When the point defect Cd_i in diamond cubic Si (charge +1, spin 1/2, about Td symmetry, nucleus: Si with 4 Si at 2.35 to 2.36 Å, 4.72 Å from the atom with the most spin, mean of 4 alike) is calculated with r²SCAN on HSE06 geometries (remark: this charge is never the stable one; probably depends on the cell's size; the isotropic part lacks core polarization), the ²⁹Si a_iso is -19.0 MHz and the anisotropic part b of the silicon-29 hyperfine interaction (where A∥ = a + 2b) is -0.37 MHz.
When the point defect Fe_i in β-Si3N4 (P63/m) (charge 0, spin 1, about S6 symmetry, nucleus: Si with 4 N at 1.73 to 1.74 Å, 4.53 Å from the atom with the most spin, mean of 6 alike) is calculated with DD-PBE0 on HSE06 geometries (remark: the isotropic part lacks core polarization), the ²⁹Si a_iso is 0.75 MHz and the anisotropic part b of the silicon-29 hyperfine interaction (where A∥ = a + 2b) is -0.23 MHz.
When the point defect Ag_Si in α-quartz SiO2 (P3221) (charge 0, spin 1/2, about C2 symmetry, nucleus: Si with 4 O at 1.61 to 1.62 Å, 4.13 Å from the atom with the most spin, mean of 2 alike) is calculated with DD-PBE0 on HSE06 geometries (remark: HSE06, which gave the structure, may spread the hole too far; the isotropic part lacks core polarization), the ²⁹Si a_iso is -1.72 MHz and the anisotropic part b of the silicon-29 hyperfine interaction (where A∥ = a + 2b) is -0.45 MHz.
When the point defect C_N in sinoite (Si2N2O) (charge 0, spin 1/2, about C1 symmetry, nucleus: Si with 1 O at 1.62 Å and 3 N at 1.72 to 1.73 Å, 4.44 Å from the atom with the most spin) is calculated with DD-PBE0 on HSE06 geometries (remark: the isotropic part lacks core polarization), the ²⁹Si a_iso is -5.77 MHz and the anisotropic part b of the silicon-29 hyperfine interaction (where A∥ = a + 2b) is -0.77 MHz.
We ran DD-PBE0 on HSE06 geometries on the point defect F_C in 4H-SiC (P63mc) (4H polytype, charge +2, spin 1/2, on the quasi-cubic site of C, about Cs symmetry, nucleus: Si with 4 C at 1.88 to 1.89 Å, 3.14 Å from the atom with the most spin) (remark: this charge is never the stable one; the isotropic part lacks core polarization) and found that its ²⁹Si a_iso is -107 MHz and its anisotropic part b of the silicon-29 hyperfine interaction (where A∥ = a + 2b) is -1.20 MHz.